Computed values

According to HSEsol, Ta2TiSiC4 (space group #156) (P3m1 order with 30% unlike pairs) (remark: doubtful: it includes the strain energy of another functional's geometry) has an energy relative to the P3m1 order with 40% unlike pairs of -12.46 meV/atom.
At the rev-vdW-DF2 level, Hf3S4Te2 (space group #156) shows a density of states within about 0.2 eV of the Fermi level of 0.260 states/eV per atom.